orthorhombic Ta$_6$Rh$_5$Pt in No. 71
functional: r²SCAN
shear modulus: 94.0 GPa
Young's modulus: 252 GPa
Poisson ratio: 0.34
density: 15.8 g/cm³
hydrostatic bulk modulus: 258 GPa
universal anisotropy index: 1.6

tetragonal LaPt$_2$InSi in No. 129
functional: r²SCAN
electrons per atom (filled shells, La 5d): 2.0
band centre from the Fermi level (filled shells, La 5d): -2.82 eV
electrons per atom (filled shells, La 4f): 0.2
band centre from the Fermi level (filled shells, La 4f): -2.22 eV
electrons per atom (filled shells, Pt 5d): 9.0
band centre from the Fermi level (filled shells, Pt 5d): -3.77 eV

rhombohedral Y$_3$CoNi$_8$ in No. 166
functional: r2SCAN+SOC
orbital moments (spins along c, Co): 0.072 μB
orbital moments (spins along a, Co): 0.068 μB

tetragonal RbAtCl$_4$ in No. 140
functional: r2SCAN+rVV10
mean Bader charge (Rb): 0.87 e
mean Bader charge (At): 1.38 e
mean Bader charge (Cl): -0.56 e

monoclinic Hf$_4$MnIn in No. 15
functional: r²SCAN
electrons per atom (filled shells, Hf 5d): 3.0
band centre from the Fermi level (filled shells, Hf 5d): -1.68 eV
electrons per atom (filled shells, Mn 3d): 5.8
band centre from the Fermi level (filled shells, Mn 3d): -2.25 eV
electrons per atom (filled shells, In 5s): 1.1
band centre from the Fermi level (filled shells, In 5s): -6.16 eV

C17H11NO in P-1
functional: r2SCAN+rVV10
mean Bader basin volume (C): 10.6 Å³
mean Bader basin volume (H): 6.3 Å³
mean Bader basin volume (O): 13.6 Å³
mean Bader basin volume (N): 22.3 Å³

tetragonal WFeCo$_2$ in No. 123
functional: r²SCAN
log moment slope with log volume: 1.17
hydrostatic bulk modulus: 266 GPa

monoclinic vanadium(IV) telluride
functional: r2SCAN+rVV10
states at the Fermi level: 0.53 per eV per atom